Compound, Space group, Functional, Result
FeCoCl₄, "P4̄2c, tetragonal", r²SCAN+U+rVV10, Bader partial charge averaged over Co sites 1.23 e; Bader partial charge averaged over Fe sites 1.33 e; Bader partial charge averaged over Cl sites -0.64 e
AlNiHo, "P6̄2m, hexagonal", DFT-r2SCAN, Bader partial charge averaged over Ho sites 1.42 e; Bader partial charge averaged over Ni sites -2.01 e; Bader partial charge averaged over Al sites 0.59 e
Ag₃LaCa₂, "P4/mmm, tetragonal", DFT-r2SCAN, Bader partial charge averaged over Ca sites 1.34 e; Bader partial charge averaged over La sites 1.30 e; Bader partial charge averaged over Ag sites -1.32 e
AuTe₂Cl, "Cmcm, orthorhombic", r²SCAN+rVV10, Bader partial charge averaged over Au sites -0.16 e; Bader partial charge averaged over Te sites 0.40 e; Bader partial charge averaged over Cl sites -0.65 e
SrPt2Ge2, I4/mmm, DFT-r2SCAN, Bader partial charge averaged over Sr sites 1.44 e; Bader partial charge averaged over Pt sites -0.99 e; Bader partial charge averaged over Ge sites 0.27 e
MnCeNa₂Se₄, "P2/m, monoclinic", DFT-r2SCAN, Bader partial charge averaged over Na sites 0.86 e; Bader partial charge averaged over Ce sites 1.86 e; Bader partial charge averaged over Mn sites 1.21 e; Bader partial charge averaged over Se sites -1.19 e
TiBaSi₂O₇, "C2, monoclinic", DFT-r2SCAN, Bader partial charge averaged over Ba sites 1.62 e; Bader partial charge averaged over Ti sites 2.41 e; Bader partial charge averaged over Si sites 3.31 e; Bader partial charge averaged over O sites -1.52 e
ZrAg₂Rb₂Se₃S, "P1, triclinic", r²SCAN+rVV10, Bader partial charge averaged over Rb sites 0.82 e; Bader partial charge averaged over Ag sites 0.21 e; Bader partial charge averaged over Zr sites 1.88 e; Bader partial charge averaged over Se sites -0.97 e; Bader partial charge averaged over S sites -1.04 e
IrRu₃V, "P2₁/m, monoclinic", DFT-r2SCAN, Bader partial charge averaged over V sites 1.11 e; Bader partial charge averaged over Ru sites -0.16 e; Bader partial charge averaged over Ir sites -0.64 e
Hf4Nb2C3S3, C2/c, DFT-r2SCAN, Bader partial charge averaged over Hf sites 1.88 e; Bader partial charge averaged over Nb sites 1.47 e; Bader partial charge averaged over C sites -2.12 e; Bader partial charge averaged over S sites -1.36 e
Zn₃Co₅, "Cmmm, orthorhombic", DFT-r2SCAN, Bader partial charge averaged over Co sites -0.04 e; Bader partial charge averaged over Zn sites 0.06 e
Li3In(BO3)2, P21/c, DFT-r2SCAN, Bader partial charge averaged over Li sites 0.90 e; Bader partial charge averaged over In sites 1.98 e; Bader partial charge averaged over B sites 2.41 e; Bader partial charge averaged over O sites -1.58 e
La6ReO12, R-3, DFT-r2SCAN, Bader partial charge averaged over La sites 2.13 e; Bader partial charge averaged over Re sites 2.84 e; Bader partial charge averaged over O sites -1.30 e
CaZrAs₂O₈, "C2/m, monoclinic", DFT-r2SCAN, Bader partial charge averaged over Ca sites 1.68 e; Bader partial charge averaged over Zr sites 2.77 e; Bader partial charge averaged over As sites 2.86 e; Bader partial charge averaged over O sites -1.27 e
Tl2U3TaO12, P-1, r²SCAN+U, Bader partial charge averaged over Tl sites 0.84 e; Bader partial charge averaged over U sites 3.02 e; Bader partial charge averaged over Ta sites 3.06 e; Bader partial charge averaged over O sites -1.15 e
Ru₂VSc, "P4/mmm, tetragonal", DFT-r2SCAN, Bader partial charge averaged over Sc sites 1.49 e; Bader partial charge averaged over V sites 1.15 e; Bader partial charge averaged over Ru sites -1.32 e
Au2Al2Bi, I4/mmm, DFT-r2SCAN, Bader partial charge averaged over Au sites -2.09 e; Bader partial charge averaged over Al sites 1.86 e; Bader partial charge averaged over Bi sites 0.46 e
MnCdTlBr₅, "C2/c, monoclinic", r²SCAN+U+rVV10, Bader partial charge averaged over Tl sites 0.73 e; Bader partial charge averaged over Cd sites 1.10 e; Bader partial charge averaged over Mn sites 1.31 e; Bader partial charge averaged over Br sites -0.63 e
ULi₂NaS₄, "I4̄m2, tetragonal", DFT-r2SCAN, Bader partial charge averaged over Na sites 0.85 e; Bader partial charge averaged over Li sites 0.91 e; Bader partial charge averaged over U sites 2.18 e; Bader partial charge averaged over S sites -1.21 e
Ga₂Zn₂Mg, "I4/mmm, tetragonal", DFT-r2SCAN, Bader partial charge averaged over Mg sites 1.57 e; Bader partial charge averaged over Zn sites -0.63 e; Bader partial charge averaged over Ga sites -0.16 e
BiLa₄Sb₂Se, "P2/m, monoclinic", r²SCAN+rVV10, Bader partial charge averaged over La sites 1.58 e; Bader partial charge averaged over Bi sites -1.57 e; Bader partial charge averaged over Sb sites -1.66 e; Bader partial charge averaged over Se sites -1.43 e
Sn₃TlNa₅, "P2₁/c, monoclinic", DFT-r2SCAN, Bader partial charge averaged over Na sites 0.79 e; Bader partial charge averaged over Tl sites -0.81 e; Bader partial charge averaged over Sn sites -1.05 e
YSc4Mg, P4/mmm, DFT-r2SCAN, Bader partial charge averaged over Y sites 0.53 e; Bader partial charge averaged over Mg sites -0.70 e
RhYGe, "Pnma, orthorhombic", DFT-r2SCAN, Bader partial charge averaged over Y sites 1.68 e; Bader partial charge averaged over Rh sites -1.10 e; Bader partial charge averaged over Ge sites -0.59 e